compound & symmetry & method & bulk elastic modulus [GPa] & measured \\
\hline
Pd4Al & I4/m & r2SCAN & 183 & - \\
TaReO6 & Pc & r2SCAN & 59 & - \\
TiTa2B6 & P6/mmm & r2SCAN & 300 & - \\
SiC & Pa-3 & r2SCAN & 210 & SiC (β (cubic), F-43m): bulk modulus = 224 GPa \\
ZnMn$_{16}$Ca$_7$As$_{16}$ & No. 8 & r2SCAN & 55 & - \\
Y$_{11}$GeW$_{12}$O$_{48}$ & No. 1 & r2SCAN+U & 107 & - \\
AlRhTe4 & P2/m & r2SCAN+D4 & 58 & - \\
RuSi & No. 62 & PBEsol & 242 & - \\
HgKF$_3$ & No. 62 & r2SCAN & 53 & - \\
InTh$_3$N & No. 221 & r2SCAN & 99 & - \\
PtNa$_3$O$_4$ & No. 13 & r2SCAN & 82 & - \\
PtNi$_5$Mg$_3$ & No. 182 & r2SCAN & 142 & - \\
BaCaMgWO6 & P1 & r2SCAN & 140 & - \\
CuNi$_5$Nb$_2$ & No. 25 & r2SCAN & 222 & - \\
TaCo3 & P63/mmc & r2SCAN & 211 & - \\
Cu$_4$BaRb$_2$O$_8$ & No. 12 & r2SCAN & 51 & - \\
LaNbO4 & P21/c & r2SCAN+rVV10 & 135 & LaNbO4 (C2/c): bulk modulus = 111 GPa \\
Mg$_5$Ca$_3$F$_{16}$ & No. 14 & r2SCAN+rVV10 & 72 & - \\
Au$_2$BeO$_4$ & No. 141 & r2SCAN+rVV10 & 126 & - \\
ReMo$_2$AuBi$_4$O$_{16}$ & No. 1 & r2SCAN & 39 & - \\
Hf$_3$InS$_6$ & No. 8 & r2SCAN+rVV10 & 32 & - \\
Ca$_6$C$_{32}$F$_7$ & No. 146 & r2SCAN & 98 & - \\
Al$_2$LaAs$_3$ & No. 36 & r2SCAN & 62 & - \\
CsLa2CuTeSe3 & Cmcm & r2SCAN+rVV10 & 40 & - \\